Computed values

PBE gives Mg2SSe [P4/mmm] a lowest zone-center optical phonon frequency (negative if imaginary) of 107.0 cm^-1.

LDA predicts that a free-standing 2D crystal of PtHfSe3Te (remark: doubtful) has a N(E) within ~0.2 eV of EF of 0.152 states/eV per atom.

SevenNet-l3i5 (machine-learned potential) predicts that Ti3Nb3Al2C4 [P-3m1] (-1.5% biaxial strain in the (10-10) plane) has a cell volume per atom of 13.0 A^3/atom.

PBEsol gives CuCoTi2 [P4/mmm] (remark: without LO-TO splitting) a maximum zone-center phonon frequency (no LO-TO splitting) of 237 cm^-1.

PBEsol predicts that Nb5TaN6 [C2/m] (under biaxial strain of -2% in the (001) plane) has a N(E) within ~0.4 eV of EF of 0.376 states/eV per atom and a mean in-plane stress σ∥ (positive = tensile) of -15.13 GPa.

GW (G0W0 from PBE) predicts that SrBaOTe [P4/mmm] has a computed lowest direct bandgap of 2.053 eV.

optB88-vdW gives CoNi2Mn [P2/m] a N(E) within ~0.2 eV of EF of 1.362 states/eV per atom, a Fermi-surface average of vF of 2.406 10⁵ m/s, a spin polarization around the Fermi energy of 3.31 % and a maximum spin magnetic moment on a single atom of 2.386 Bohr magnetons.

PET-OMat-S (machine-learned potential) gives ordered AlTe0.5S0.5 [R-3m] a cell volume per atom of 21.3 A^3/atom.

LDA predicts that SnTiS4 [Pc] (under biaxial strain of -1.2% in the (001) plane) has a cell volume per atom of 18.2 A^3/atom.

r²SCAN gives SrAl2TiO6 [R32] (at 6 GPa) (remark: doubtful) an effective mass of electrons of 2.00 m_0.

HSE06+D3(BJ) predicts that a free-standing 2D crystal of Al2NCl (strained +0.75% along both in-plane axes) has an ionization energy of 5.98 eV.

MACE-MPA-0 (machine-learned potential) gives Cd6TeS3Se2 [Cm] (under biaxial strain of -0.5% in the (001) plane) a cell volume per atom of 29.0 A^3/atom.

PBEsol predicts that ordered In0.5Sc0.5N [P3m1] has an effective mass of electrons of 0.20 m_0.

r2SCAN+rVV10 predicts that orthorhombic silicon diselenide [Ibam] (under biaxial strain of +1% in the (100) plane) has a hole effective mass (harmonic mean over directions) of 1.281 m_0.

PET-OMat-S (machine-learned potential) gives MoAl [P4/mmm] (remark: doubtful: the cell is unstable against strain in DFT) an elastic stiffness c11 of 301.3 GPa, an elastic stiffness c12 of 110.9 GPa, an elastic stiffness c13 of 118.2 GPa, an elastic stiffness c33 of 250.7 GPa and an elastic stiffness c44 of 79.57 GPa.

PBE predicts that ordered Sc0.5Ga0.5N [P4/mmm] has a cell volume per atom of 10.8 A^3/atom.

MACE-MPA-0 (machine-learned potential) predicts that NbRu3O8 [R-3] (-3.6% uniaxial strain along [1-100]) has a cell volume per atom of 10.3 A^3/atom.

PBE gives Mn6BP [C2] a cell volume per atom of 10.3 A^3/atom.

mBJ gives ordered Ca0.5Sr0.5ZrO3 [P4/mmm] an effective mass of electrons of 0.60 m_0.

PBEsol gives ordered Sn0.125Si0.375Ge0.5 [Amm2] (under biaxial strain of -2% in the (010) plane) a cell volume per atom of 23.0 A^3/atom.

PBE predicts that scandium aluminate [R3c] has a hole effective mass (harmonic mean over directions) of 1.103 m_0.

r2SCAN+D3(BJ) gives Mo3NbS7Se [Pm] (under biaxial strain of -3% in the (001) plane) a maximum distance from Mo to its first-shell neighbors of 2.511 angstrom and a strain component in the direction normal to (001) of 1.172 %.

PBEsol predicts that Al2InScAs4 [P4/mmm] has a heat of formation of -0.41 eV/atom.

MACE-MPA-0 (machine-learned potential) gives HfZr3O8 [P-4m2] (-1.6% uniaxial strain along [001]) a cell volume per atom of 11.5 A^3/atom.

PBEsol gives LiLaMo2O8 [I-4] (at 4 GPa) a cell volume per atom of 12.4 A^3/atom.

PBEsol predicts that ordered ScTa0.5Nb0.5O4 [I-4] has an effective mass of electrons of 2.43 m_0.

PET-OMAD-S (machine-learned potential) predicts that high quartz (silicon dioxide) (-1% strain applied along the [11-20] axis) has an energy relative to the unstrained structure of 0.522 meV/atom and a uniaxial stress (+ tensile, − compressive) of -1.188 GPa.

MACE-MPA-0 (machine-learned potential) predicts that a free-standing 2D crystal of InSbSeTe2 (keeping the BiSbSeTe2 lattice) (remark: without LO-TO splitting) has a maximum zone-center phonon frequency (no LO-TO splitting) of 185 cm^-1.

PET-OMAD-S (machine-learned potential) gives NiPt2Ru [P4/mmm] (-2.4% strain applied along the [110] axis) (remark: without LO-TO splitting) a maximum zone-center phonon frequency (no LO-TO splitting) of 228 cm^-1.

PET-OMat-S (machine-learned potential) predicts that ordered Ga2.5Al2.5C3N [P3m1] (+5.4% shear, axes [11-20] and [1-100]) has an energy relative to the unstrained structure of 10.78 meV/atom and a shear stress of 5.271 GPa.

PBEsol gives ordered W0.5Mo0.5N [P6_3/mmc] (+0.75% strain applied along the [0001] axis) a cell volume per atom of 10.0 A^3/atom.

PBEsol gives epsilon-tantalum mononitride [P-62m] (under biaxial strain of -1.5% in the (0001) plane) a N(E) within ~0.2 eV of EF of 0.095 states/eV per atom, an energy relative to the unstrained structure of 11.76 meV/atom and a mean in-plane stress σ∥ (positive = tensile) of -10.92 GPa.